Computed values

Task: estimate the r2SCAN result for tetragonal ZrGaAl2 (I4/mmm).
Answer: E_f -0.54 eV atom⁻¹

Q: What does r2SCAN give for tetragonal CsCaTaO4 (I-4)?
A: The net spin moment is 0.00 μB/atom.